DFT results

At the HSEsol level, an Y₃PdAg₂(110) slab (P4/mmm, no. 123) (film thickness 10.0 Å) shows a workfunction of 3.3 eV.
According to GGA-PBEsol, a Mg₂HfGa₅(100) slab (I4/mmm, no. 139) (film thickness 4.0 Å) has a workfunction of 4.0 eV.
At the r²SCAN level, an ordered SrNi₂Ge₀.₅Si₀.₅(10-10) slab (P-3m1, no. 164) (film thickness 7.0 Å) shows a workfunction of 3.1 eV.
According to r2SCAN+D3(BJ), a 2D form of AuBi₂F₁₂ (P-1, no. 2) (2 layers thick) (remark: doubtful: the cells may differ in a second way, such as a distortion that only some of them made, so their differences needn't come from the stated change) has a workfunction of 9.4 eV.
According to r²SCAN, a FePd₃(100) slab (I4/mmm, no. 139) (film thickness 5.8 Å) has a workfunction of 4.6 eV.
At the r²SCAN level, a Sc₂CoGa(110) slab (Fm-3m, no. 225) (film thickness 9.0 Å) (remark: not the ground state; doubtful) shows a workfunction of 3.7 eV.
At the r²SCAN level, a chlorine substitutional on sulfur in a sheet of Cu₂VS₄ (1-in-16 replacement) shows a workfunction of 6.0 eV.
At the HSE level, a TiCoNiZn(110) slab (F-43m, no. 216) (film thickness 4.1 Å) (remark: doubtful) shows a workfunction of 4.2 eV.
At the GGA-PBEsol level, a (11-20) slab of ZrAuGa (with a thickness of about 9 Å) shows a workfunction of 4.6 eV.
According to MGGAC, a Ru₂NiAl₃(110) slab (P4/mmm, no. 123) (film thickness 4.2 Å) has a workfunction of 4.8 eV.
According to r²SCAN, an AgCuAl₄(11-20) slab (P3m1, no. 156) (film thickness 5.7 Å) (remark: doubtful: the cells may differ in a second way, such as a distortion that only some of them made, so their differences needn't come from the stated change) has a workfunction of 4.3 eV.
At the r²SCAN level, a CsCl-type thorium monoselenide(110) slab (film thickness 10.2 Å) shows a workfunction of 2.3 eV.
At the rev-vdW-DF2 level, an IrBiSb(100) slab (P2₁/c, no. 14) (film thickness 18.3 Å) (remark: doubtful) shows a workfunction of 4.6 eV.
According to HSE, the (101) surface of Ag3Cu2 (P4/nmm) (8.4 Å film) (remark: doubtful) has a workfunction of 4.1 eV.
At the GGA-PBEsol level, a (100) slab of Ca₃Mg₂Al₇ (≈14-Å-thick layer with the outermost Al substituted by Cd, indices in the ordered crystal's lattice basis) (remark: doubtful: a label or description may not fit the structure that was computed) shows a workfunction of 3.5 eV.
At the r2SCAN+D3(BJ)-ATM level, a Zr₂PdH₂(100) slab (I4/mmm, no. 139) (film thickness 9.5 Å) shows a workfunction of 3.7 eV.
At the LDA level, the (100) surface of PdCu3 (I4/mmm) (9.2 Å film) shows a workfunction of 5.1 eV.
At the optB88-vdW level, a ScHfIr₂(110) slab (P4/mmm, no. 123) (film thickness 4.4 Å) shows a workfunction of 4.2 eV.
At the r2SCAN+D3(BJ) level, an In₂AlN₃(10-10) slab (P-3m1, no. 164) (film thickness 5.4 Å) shows a workfunction of 5.1 eV.
At the HSE level, a (010) slab of Sc₇Rh₂Se₂ (≈14-Å-thick layer with the outermost Rh substituted by Ir, indices in the ordered crystal's lattice basis) (remark: doubtful: this k-mesh is coarse for a metal) shows a workfunction of 3.7 eV.
According to GGA-PBEsol, the (100) surface of Ir2Co (C2/m) (9.3 Å film) has a workfunction of 5.3 eV.
According to GGA-PBEsol, a Hf₈C₂N₃(110) slab (C2/m, no. 12) (film thickness 11.0 Å) has a workfunction of 3.2 eV.
According to GAM, a MoPt₄(100) slab (I4/m, no. 87) (film thickness 6.2 Å) has a workfunction of 5.0 eV.
According to HSE, a Hf₂V₃Fe(10-10) slab (P6₃/mmc, no. 194) (film thickness 13.3 Å) has a workfunction of 3.4 eV.
According to r²SCAN, a (101) slab of TaCu (~10 Å slab cut parallel to {221} of the cubic parent structure, with Al occupying the outermost Cu sites) has a workfunction of 4.6 eV.
At the r²SCAN level, a Nb₅W₂(100) slab (I4/mmm, no. 139) (film thickness 6.4 Å) shows a workfunction of 3.7 eV.
According to r²SCAN, the (10-11) surface of Co7Pt6 (R-3m) (12.1 Å film) has a workfunction of 4.9 eV.
At the HSE level, an Ag₄Zn₅Al(110) slab (P4/mmm, no. 123) (film thickness 7.9 Å) shows a workfunction of 4.2 eV.
According to v2-sregTM, the (110) surface of MnP-type ZrTe (Pnma) (10.0 Å film) has a workfunction of 3.9 eV.
According to r2SCAN+SOC, a Sc₂HfGa(110) slab (P4/mmm, no. 123) (film thickness 9.0 Å) has a workfunction of 3.7 eV.
According to r2SCAN+SOC, a LaRu₂GeSi(100) slab (I4mm, no. 107) (film thickness 6.3 Å) has a workfunction of 4.1 eV.
At the GGA-PBEsol level, the (110) surface of MgYScAl (F-43m) (10.0 Å film) shows a workfunction of 3.9 eV.